Computed values

LAK on r2SCAN geometries predicts that a Ga atom (bonded to 4 O; 2.84 Å from the defect) at an O vacancy (charge 0; the missing O was bonded to 1 In, 1 Ga and 1 Zn; nearest metals Ga at 1.5 Å, Zn at 1.7 Å, In at 2.1 Å, Ga at 2.8 Å and Ga at 3.3 Å) in low-density a-InGaZnO4 model with ρ = 5.53 g·cm⁻³ (remark: such values missed their lab check; a learned potential made the glass) has a gallium-71 quadrupolar coupling C_Q of 15.1 MHz.